Simulation summary

We ran ωB97M-V//ωB97X-D3(BJ) on the gas-phase dissociation AlH(iPr)⁻ → AlH⁻ + iPr (remark: not checked against measurements) and found that its dissociation energy at 0 K is 2.41 eV. When the gas-phase reaction InO(OH)⁻ → InO + OH⁻ is calculated with ωB97M-V//ωB97X-D3(BJ) (remark: not checked against measurements), the dissociation energy at 0 K is 2.78 eV. When the gas-phase dissociation ZnCl2(C2H4)⁺ (in loosely held pieces) → ZnCl(C2H4) + Cl⁺ is calculated with ωB97M-V//ωB97X-D3(BJ) (remark: not checked against measurements; DFT may falsely share the charge between the ion's pieces), the dissociation energy at 0 K is 7.42 eV. When the gas-phase dissociation SiEt(OMe)2⁺ → Si(OMe)2⁺ + C2H5 is calculated with ωB97M-V//ωB97X-D3(BJ) (remark: not checked against measurements), the dissociation energy at 0 K is 4.24 eV. We ran ωB97M-V//ωB97X-D3(BJ) on the gas-phase dissociation Ti(NEt2)2⁺ (rearranged) → Ti(NEt2) + NEt2⁺ (rearranged) (remark: not checked against measurements; a ground state's spin is unsure) and found that its dissociation energy at 0 K is 3.42 eV. When anion dissociation (ZnCl2(AsH3)⁻ → ZnCl(AsH3) + Cl⁻, gas phase) is calculated with ωB97M-V//ωB97X-D3(BJ) (remark: not checked against measurements), the dissociation energy at 0 K is 1.85 eV. When gas-phase cleavage of the parent ion SnCl2I2⁺ into the fragment ion SnClI2⁺ and atomic Cl is calculated with ωB97M-V//ωB97X-D3(BJ) (remark: not checked against measurements), the dissociation energy at 0 K is 1.77 eV. When the gas-phase dissociation CoCp(NH3)⁻ (in loosely held pieces) → Co(NH3)⁻ (as loosely held pieces) + Cp is calculated with ωB97M-V//ωB97X-D3(BJ) (remark: not checked against measurements; a structure keeps a stray imaginary mode; the ion is at best metastable; a dipole-bound anion wouldn't show in this basis), the dissociation energy at 0 K is 2.64 eV. When anion dissociation (SiOCl2⁻ → SiOCl + Cl⁻, gas phase) is calculated with ωB97M-V//ωB97X-D3(BJ) (remark: not checked against measurements), the dissociation energy at 0 K is 2.51 eV. We ran ωB97M-V//ωB97X-D3(BJ) on the gas-phase dissociation HfCl3(NEt2)⁻ → HfCl3⁻ + NEt2 (remark: not checked against measurements) and found that its dissociation energy at 0 K is 3.52 eV. We ran ωB97M-V//ωB97X-D3(BJ) on the gas-phase dissociation Ir(acac)(chd)⁻ → Ir(chd)⁻ + acac (acac: acetylacetonato, chd: 1,3-cyclohexadiene) (remark: not checked against measurements) and found that its dissociation energy at 0 K is 4.62 eV. We ran ωB97M-V//ωB97X-D3(BJ) on the gas-phase dissociation Rh(iPr-amd)(CO)⁻ → Rh(iPr-amd)⁻ + CO (iPr-amd: N,N'-diisopropylacetamidinato) (remark: not checked against measurements; a ground state's spin is unsure) and found that its dissociation energy at 0 K is 2.98 eV. When the gas-phase dissociation ZnEt(SMe)⁺ → ZnEt + SMe⁺ is calculated with ωB97M-V//ωB97X-D3(BJ) (remark: not checked against measurements), the dissociation energy at 0 K is 4.06 eV. We ran ωB97M-V//ωB97X-D3(BJ) on the gas-phase dissociation Nb(NEt2)⁺ (rearranged) → Nb + NEt2⁺ (rearranged) (remark: not checked against measurements) and found that its dissociation energy at 0 K is 2.82 eV. We ran ωB97M-V//ωB97X-D3(BJ) on the gas-phase dissociation ZnMe2(PMe3)⁺ → ZnMe2 + PMe3⁺ (remark: not checked against measurements) and found that its dissociation energy at 0 K is 0.82 eV. When the gas-phase dissociation GaMe2(OH2)⁻ (in loosely held pieces) → GaMe(OH2) + CH3⁻ is calculated with ωB97M-V//ωB97X-D3(BJ) (remark: not checked against measurements), the dissociation energy at 0 K is 2.55 eV. We ran ωB97M-V//ωB97X-D3(BJ) on the gas-phase reaction NbBr2⁻ → NbBr⁻ + Br (remark: not checked against measurements; a ground state's spin is unsure) and found that its dissociation energy at 0 K is 4.77 eV. We ran ωB97M-V//ωB97X-D3(BJ) on the gas-phase dissociation SeH(NEtMe)⁺ → Se(NEtMe) + H⁺ (remark: not checked against measurements; the ion is at best metastable) and found that its dissociation energy at 0 K is 8.57 eV. We ran ωB97M-V//ωB97X-D3(BJ) on the gas-phase dissociation Rh(allyl)(CO)⁺ → Rh(CO) + allyl⁺ (remark: not checked against measurements; unsure, as CCSD(T) disagrees) and found that its dissociation energy at 0 K is 3.46 eV. When the gas-phase dissociation ZnMe(CH2SiMe3)⁻ → Zn(CH2SiMe3) + CH3⁻ is calculated with ωB97M-V//ωB97X-D3(BJ) (remark: not checked against measurements; more diffuse functions might bind the anion more; the ion is at best metastable), the dissociation energy at 0 K is 2.74 eV. When the gas-phase dissociation C6F12O⁺ → i-C3F7⁺ + CF3CF2CO (parent molecule: perfluoro(2-methyl-3-pentanone)) is calculated with ωB97M-V//ωB97X-D3(BJ) (remark: not checked against measurements), the dissociation energy at 0 K is 2.13 eV. When the gas-phase dissociation PdCp(allyl)⁻ (rearranged) → PdCp + allyl⁻ is calculated with ωB97M-V//ωB97X-D3(BJ) (remark: not checked against measurements; a structure keeps a stray imaginary mode), the dissociation energy at 0 K is 2.80 eV. When gas-phase cleavage of the parent ion GeH(OH)⁺ into the fragment ion Ge(OH)⁺ and atomic H is calculated with ωB97M-V//ωB97X-D3(BJ) (remark: not checked against measurements), the dissociation energy at 0 K is 0.60 eV. When the gas-phase dissociation TiCp2Me2⁺ → TiCpMe2 + Cp⁺ is calculated with ωB97M-V//ωB97X-D3(BJ) (remark: not checked against measurements), the dissociation energy at 0 K is 3.77 eV.